{"formula": "C4H11NO2Te", "sg": "Pmn21", "xc": "rVV10", "volume [Å³ per atom]": 9.2}
{"formula": "CoPb2O2Cl2", "sg": "I4/mmm", "xc": "rev-vdW-DF2", "magnetic moment [μ_B/atom]": 0.33}
{"formula": "BiNiNb2", "sg": "P21/m", "xc": "DFT-HSE06", "remark": "without LO-TO splitting", "ω_max(Γ) [cm-1]": 234}
{"formula": "InLi3", "sg": "I4/mmm", "xc": "DFT-r2SCAN", "C13 [GPa]": 21.63, "C33 [GPa]": 33.99, "C44 [GPa]": 28.02, "Poisson's ratio (Hill)": 0.250, "aggregate compressional wave velocity VP [km/s]": 3.877, "polycrystalline transverse sound velocity [km/s]": 2.238}
{"formula": "PtHf2S6", "sg": "R-3", "xc": "r2SCAN+D3(BJ)", "remark": "doubtful", "direction-averaged hole mass mh (harmonic mean) [m0]": 0.590}
{"formula": "Sr2MgSe3", "sg": "Immm", "xc": "PET-OMat-S (machine-learned potential)", "remark": "without LO-TO splitting", "ω_max(Γ) [cm-1]": 202}
{"formula": "RuTiHf2", "sg": "P4/mmm", "xc": "DFT-PBEsol", "bulk modulus B [GPa]": 147}
{"formula": "CIF3", "sg": "Cmc21", "case": "-0.75% biaxial strain in the (010) plane", "xc": "HSE06+BSE", "binding energy of the lowest zero-momentum exciton [eV]": 2.401, "spectral position of the lowest-energy bright exciton [eV]": 3.785}
{"formula": "AgCsBr2", "sg": "P4/nmm", "xc": "DFT-r2SCAN", "electron effective mass [m0]": 0.30}
{"formula": "D03 AlCu3", "case": "under biaxial strain of +0.75% in the (110) plane", "xc": "DFT-r2SCAN", "crystallographic density Dx [g/cm³]": 7.393, "average distance from each atom to its closest neighbor [Å]": 2.503, "d_min(Al–first shell) [Å]": 2.503, "first-shell Al bond distance (max.) [Å]": 2.523, "out-of-plane strain ε⊥ for the (110) orientation [%]": -0.461}
{"formula": "SbNS2Cl6", "sg": "Immm", "case": "under an applied pressure of 8 GPa", "xc": "rev-vdW-DF2", "calculated lowest direct bandgap [eV]": 0.502}
{"formula": "Sn3TiO8", "sg": "Immm", "case": "+2% (001) biaxial strain, out-of-plane dimension fixed", "xc": "DFT-PBEsol", "electron effective mass [m0]": 0.31}
{"formula": "ZnWV", "sg": "P3m1", "xc": "BEEF-vdW", "DOS within ~0.2 eV of EF [states/eV per atom]": 0.810, "average Fermi velocity [10⁵ m/s]": 2.867}
{"formula": "C7H3F2N", "sg": "P21/m", "case": "under an applied pressure of 3 GPa", "xc": "rVV10", "calculated E_gap [eV]": 2.98}
{"formula": "ordered Ga0.625Al0.375As", "sg": "Amm2", "xc": "PET-OMAD-S (machine-learned potential)", "volume [Å³ per atom]": 22.8}
{"formula": "C6H11NO2", "sg": "Pna21", "xc": "MACE-MPA-0+D3(BJ) (machine-learned potential)", "remark": "doubtful: it relaxed to a cell whose proportions differ from the given one's by over 8%", "volume [Å³ per atom]": 8.8}